orthorhombic Ta4NbB6 (Cmmm) by r2SCAN -> average atomic basin volume of tantalum from Bader analysis 12.8 Å^3, average atomic basin volume of niobium from Bader analysis 11.4 Å^3, average atomic basin volume of boron from Bader analysis 9.1 Å^3
tetragonal PdPtAu6 (P4/mmm) by r2SCAN -> average atomic basin volume of palladium from Bader analysis 15.3 Å^3, average atomic basin volume of platinum from Bader analysis 17.3 Å^3, average atomic basin volume of gold from Bader analysis 17.0 Å^3
orthorhombic YSc2Ir (Cmcm) by r2SCAN -> average atomic basin volume of yttrium from Bader analysis 20.8 Å^3, average atomic basin volume of scandium from Bader analysis 17.2 Å^3, average atomic basin volume of iridium from Bader analysis 37.8 Å^3
monoclinic Ag3SAt (P21) by r²SCAN+rVV10 -> average atomic basin volume of silver from Bader analysis 20.3 Å^3, average atomic basin volume of sulfur from Bader analysis 20.7 Å^3, average atomic basin volume of astatine from Bader analysis 42.3 Å^3